| crystal | space group | system | method | result |
|---|---|---|---|---|
| tetragonal Al8Re4La | #139 | - | PBE | volume per atom 16.8 Å³/atom |
| monoclinic In2Ni8La2H | #12 | nonmagnetic calculation | r2SCAN | E_form -0.28 eV/atom |
| orthorhombic CdNa2Cl4 | #55 | - | r2SCAN | E_form -1.79 eV/atom |
| CaAu | Pnma | (100) surface | PBE | vacuum work function 2.48 eV |
| orthorhombic V4Lu3PbO16 | #38 | - | r2SCAN | magnetization M 0.00 μ_B/atom |
| tetragonal TcO2 | #136 | - | HSE06 | theoretical energy band gap 1.10 eV |
| CIPS (InCuP2S6) | - | - | r2SCAN | E_form -0.41 eV/atom |
| hexagonal AuMg3 | #194 | (10-13) facet | r2SCAN | surface energy 1.01 J/m2 |